Simulation summary

Q: What does ωB97M-V//ωB97X-D3(BJ) give for gaseous NiCl(NH2) (name: amidochloronickel)?
A: The multiplicity of the electronic ground state is 3.

Task: estimate the r2SCAN-D4//ωB97X-D3(BJ) result for the gas-phase electron-impact dissociative ionization AlCl₂(PH₃) + e⁻ → Cl⁺ + AlCl(PH₃) + 2e⁻ (remark: not checked against measurements).
Answer: thermochemical threshold at 0 K 16.82 eV

Task: estimate the r²SCAN result for Ru impurity at the bcc-Mo Σ13(431)[1̄11] STGB (solute at the most compressed Mo site of the GB, 1 atom per 1.01 nm²) (remark: this method missed its lab check).
Answer: E_seg relative to a substitutional site in bulk Mo (negative if bound) -0.90 eV

Task: estimate the RPBE + harmonic transition-state theory on rescaled r2SCAN geometries and vibrations result for hydrogen hopping between interstitial positions in molybdenum phosphide [P6̄m2, hexagonal] (direction of maximum diffusivity [001], in H₂ at 1 bar, extrapolated from infinite dilution, quantum tunneling and compound phases not considered) (remark: not checked against measurements).
Answer: log₁₀ of the permeability Φ (atoms m⁻¹ s⁻¹) at 100 °C -7.0, log₁₀ of the permeability Φ (atoms m⁻¹ s⁻¹) at 400 °C 4.7 and log₁₀ of the permeability Φ (atoms m⁻¹ s⁻¹) at 800 °C 10.2

Q: What does HSE06 on r2SCAN geometries give for an O atom (neighbours Zn at 1.98 Å (which has 4 O), Zn at 2.00 Å (4 O), In at 2.17 Å (6 O), In at 2.22 Å (5 O); 2.65 Å from the defect) at interstitial H (charge -1; as H on metal; nearest metals In at 1.8 Å, Ga at 2.2 Å, Ga at 2.7 Å, Zn at 3.1 Å and In at 3.1 Å) in amorphous oxide with a metal composition of In:Ga:Zn = 1:2:1 (remark: such values missed their lab check; a learned potential made the glass; usually not the lowest form at this charge)?
A: The ¹⁷O quadrupole coupling C_Q (eQV_zz/h) is 2.81 MHz and the quadrupolar asymmetry parameter η_Q is 0.34.

Q: What does r2SCAN+rVV10 give for layered hexagonal GaN doped with 50 cat% Sc, held flat (σ = 0, single SQS configuration, Ga₂₄Sc₂₄N₄₈)?
A: The unit-cell parameter a is 3.521 Å and the unit-cell parameter c is 4.503 Å.

Q: What does r2SCAN+rVV10//rev-vdW-DF2 give for the reaction NH2* + O* → NH* + OH* on Si-terminated tetragonal WSi2(112) (remark: the same calculation in rev-vdW-DF2 missed its lab check; the surface itself rearranges)?
A: The energy barrier measured from the isolated adsorbed reactants is 1.28 eV.

Q: What does transition-state theory on ωB97M(2)//PBE0-D3(BJ) give for the gas-phase reaction Sn(NMe2)4 + HF → SnF(NMe2)3 + HNMe2 (remark: not checked against measurements; the reactants first form a complex; the barrier from the reactants' complex may be much higher; at the collision or kT/h limit)?
A: The lg(k′/s⁻¹) at 400 °C and 100 Pa coreactant partial pressure, pseudo-first-order is 6.9.

Q: What does r2SCAN + SOC + Boltzmann transport with a constant mean free path give for half-Heusler ZrNiBi (after r2SCAN structural relaxation) (remark: the same calculation in r2SCAN missed its lab check)?
A: The 295 K ordinary Hall coeff. (low field, − for electrons, + for holes) is -2.24 ×10⁻¹⁰ m³/C.

Task: estimate the HSE06 on r2SCAN geometries result for a Zn atom (bonded to 4 O; 3.63 Å from the defect) at an O vacancy holding one H (charge +1; as H on metal; the missing O was bonded to 1 In and 4 Zn; nearest metals Zn at 1.8 Å, Zn at 2.2 Å, In at 2.2 Å, Zn at 2.6 Å and Zn at 2.7 Å) in a-In-Zn-O (cation ratio In:Zn = 1:5) (remark: such values missed their lab check; a learned potential made the glass).
Answer: ⁶⁷Zn quadrupolar coupling constant C_Q -20.3 MHz

Q: What does r2SCAN with HSE06 band edges give for an indium substitutional on hafnium in HZO [P1̄, triclinic] (ordered alloy, at the chemical-potential limit that minimizes the defect formation energy, μ_In = -2.98 eV and μ_Hf = -9.21 eV referenced to the elements) (remark: not checked against measurements)?
A: The formation energy in the +1 charge state with the Fermi level at the valence band maximum is 1.46 eV, the formation energy in the -1 charge state with the Fermi level at the valence band maximum is 2.89 eV and the energy of defect formation with the Fermi level at the gap centre is 0.20 eV.

Task: estimate the HSE06 result for the chromium interstitial in sinoite (disilicon dinitride oxide) (remark: a lower state may be missing; less sure for a partly filled d or f shell; the host's gap may be too narrow; this method missed its lab check).
Answer: trap level E_t − E_v (+/2+) 2.15 eV, trap depth E_c − E_t (+/2+) 4.45 eV, trap level E_t − E_v (-/+) 5.16 eV, trap depth E_c − E_t (-/+) 1.43 eV, trap level E_t − E_v (3-/-) 6.20 eV and trap depth E_c − E_t (3-/-) 0.40 eV

Task: estimate the harmonic transition-state theory on rev-vdW-DF2 result for *CH₃CH(CH₃)C(CH₃)CH₃ → *CH₃C(CH₃)C(CH₃)CH₃ + *H over Ru(0001) (remark: this method missed its lab check on barriers; no saddle, as the path falls straight to the products).
Answer: lg(k_fwd/s⁻¹) at 200 °C 11.8, lg(k_fwd/s⁻¹) at 300 °C 12.1, lg(k_fwd/s⁻¹) at 400 °C 12.4 and log10(k_rev/s⁻¹) at 300 °C, per site at unit coverages 6.5

Task: estimate the RPBE-D3//r2SCAN+rVV10 result for CH3 adsorbed on β-Si3N4(0001) with 6.0 NH2 and 6.0 NH per nm² (coverage 0.67 per nm², intact) (remark: not checked against measurements).
Answer: adsorbate binding energy E_b (more negative = stronger binding) -0.17 eV

Q: What does ωB97X-D3(BJ) give for the transition state of the gas-phase protolysis Co(acac)2 + HCOOH → Co(HCOO)(acac) + Hacac (quartet path; Hacac: acetylacetone (enol), acac: acetylacetonate)?
A: The length of the developing hydrogen–oxygen bond is 1.00 Å and the H–O Mayer bond order (forming bond) is 0.86.

Task: estimate the rev-vdW-DF2 result for cyclo[C(CH₂CH₃)CH₂CH₂CH₂CH]* + * → cyclo[C(CH₂CH₃)CH₂CH₂CHCH]* + H* on NiSi(111) (Ni/Si-terminated) (remark: this method missed its lab check).
Answer: forward barrier E_a,fwd, referenced to the adsorbed reactant 1.23 eV and transition-state energy relative to the gas-phase reactant -0.42 eV

Q: What does r²SCAN give for an In atom (bonded to 5 O; to 4 O without the defect; 3.27 Å from the defect) at an O vacancy holding one H (charge +1; as H on metal; the missing O was bonded to 1 In, 1 Ga and 1 Zn; nearest metals Ga at 1.5 Å, Zn at 2.4 Å, In at 3.3 Å, Zn at 3.4 Å and Zn at 3.4 Å) in underdense amorphous InGaZnO₄ of density 5.24 g/cm³ (remark: not checked against measurements; a learned potential made the glass; without the cell's charged background, about 0.2 eV higher per unit of positive charge; with the core hole its sign may differ)?
A: The ΔE_B(In 1s, initial state) with respect to the pristine-film In average is 0.01 eV and the defect-induced initial-state shift in the In 1s binding energy of the same atom is 0.05 eV.

Q: What does HSE06 give for one N atom replacing one O atom in amorphous In-Ga oxide (In:Ga atomic ratio 1:2) (Fermi level at the conduction band edge, reference states ½N₂ and ½O₂, oxygen site with original nearest neighbors Ga (1.84 Å) and In (2.11, 2.19 Å)) (remark: a learned potential made the glass; not checked against measurements, and a related check on crystals missed; a single hole may be bound too weakly; one site in one model)?
A: The E^f (q = 0) is 4.57 eV.

Task: estimate the ωB97M-V//ωB97X-D3(BJ) result for the gas-phase dissociative electron attachment e⁻ + LaH(NHMe)2 → La(NHMe)2⁻ + H (remark: not checked against measurements).
Answer: thermochemical threshold at 0 K 2.38 eV

Task: estimate the HSE06 result for a manganese substitutional on yttrium in cubic yttrium(III) oxide [Ia3̄, cubic] (site 8a, first coordination shell 6 × O, average site–O distance 2.28 Å) (remark: this charge state isn't settled).
Answer: shortest Mn–O bond length, q = -1 2.29 Å and Mn off-site displacement, q = -1 0.00 Å

Q: What does HSE06 give for a chromium substitutional on indium in c-indium sesquioxide (charge +1, spin 1, on the In site with 6 O at a mean 2.19 Å, about C2 symmetry, nucleus: In with 6 O at 2.16 to 2.30 Å, 3.79 Å from the atom with the most spin, mean of 2 alike)?
A: The ¹¹⁵In nuclear quadrupole coupling constant is 171 MHz, the electric field gradient asymmetry parameter is 0.51, the spin-up minus spin-down electron count in the atom's Voronoi cell is 0.001 electrons and the s-orbital spin population in the atom's PAW sphere is 0.001 electrons.

Q: What does ωB97X-D3(BJ) give for gaseous Mg(NMe2) (name: (dimethylamido)magnesium)?
A: The Hirshfeld charge of the magnesium atom is 0.39 e, the partial charge of the N(CH₃)₂ ligand by Hirshfeld partitioning is -0.39 e, the unpaired spin population on magnesium from Hirshfeld analysis is 0.93 and the Hirshfeld spin density on the NMe2 ligand is 0.07.

Q: What does ωB97M-V//ωB97X-D3(BJ) give for gaseous ReO2Cl (name: chlorodioxorhenium) (remark: not checked against measurements; spin-contaminated)?
A: The VDE (anion) is 2.78 eV.

Q: What does ωB97M-V//ωB97X-D3(BJ) give for gaseous FeOF (name: fluorooxoiron) (remark: a ground state's spin is unsure)?
A: The ΔE_relax (anion, neutral geometry → anion geometry) is -0.07 eV.

Q: What does HSE06 + transition-state theory with a kT/h prefactor give for near-interfacial V_O in an amorphous HfO₂/In₃GaZn₂O₈ bilayer, both layers amorphous (0.5 Å into the amorphous In3GaZn2O8 from interface 1, total charge +2, reaction: H in the O vacancy + H on a nearby anion → the vacancy + H2) (remark: one path at one site in one model; the reactants have a lower arrangement; not checked against measurements)?
A: The log10(k_f/s⁻¹) with zero-point energy correction at 125 °C is 3.1 and the log10(k_f/s⁻¹) with zero-point energy correction at 400 °C is 7.3.

Task: estimate the HSE06 result for Pca2_1 Hf₀.₅Zr₀.₅O₂:(La,Ga) with 6.25% La and 6.25% Ga on the cation sublattice and 3.12% charge-compensating V_O on the O sublattice (mechanically free, single Hf₁₄Zr₁₄La₂Ga₂O₆₂ SQS, monodomain, long axis as 1, polarization as 3, sign of P taken from the fluorite reference) (remark: not checked against measurements).
Answer: C11 314 GPa, C22 347 GPa, C33 363 GPa, C23 123 GPa, C13 100 GPa and C12 122 GPa

Task: estimate the HSE06 result for the tungsten interstitial in zinc-blende GeSi [F4̄3m, cubic] (ordered approximant, zero net defect charge) (remark: from a small supercell, whose images affect the defect strongly).
Answer: W self-force constant (same in all directions) 16.5 eV/Å²

Q: What does B2GP-PLYP-D3(BJ)//ωB97X-D3(BJ) give for dissociative electron attachment to gas-phase SiHCl₂Br yielding Br⁻ and SiHCl₂ (remark: not checked against measurements)?
A: The thermochemical threshold at 0 K is 0.69 eV.

Q: What does HSE06 give for a lanthanum substitutional on aluminum in ScAl₇N₈ [Cm, monoclinic] (atomically ordered alloy, substitution at the 2a Wyckoff site, 4 neighbouring N atoms, average site–N distance 1.91 Å)?
A: The photoluminescence linewidth at 300 K for recombination of a conduction-band electron with the defect in charge state +1 is 0.56 eV.

Task: estimate the r2SCAN+rVV10 result for the reaction Ni(C2H5)* + Cl* + C2H6(g) → Ni(C2H5)2* + HCl(g) at a top Ni atom (originally bonded to 5 Cl) on NiCl₂(101̄4) (periodic surface cell, 1.44 nm² in area) (remark: not checked against measurements; another spin state is close in energy; includes a rearrangement of the surface).
Answer: reaction energy of ligand uptake 1.78 eV

Task: estimate the harmonic transition-state theory on RPBE//rev-vdW-DF2 result for the reaction COOH* → CO2* + H* on Ni(111).
Answer: lg(k_fwd/s⁻¹) at 200 °C 4.8, lg(k_fwd/s⁻¹) at 300 °C 6.3, lg(k_fwd/s⁻¹) at 400 °C 7.4 and log10(k_rev/s⁻¹) at 300 °C, per site at unit coverages -1.7

Task: estimate the RPBE result for the Σ21 (4-21)[11-2] symmetric tilt grain boundary in rock-salt TaC (remark: not checked against measurements).
Answer: grain boundary energy 2.404 J/m2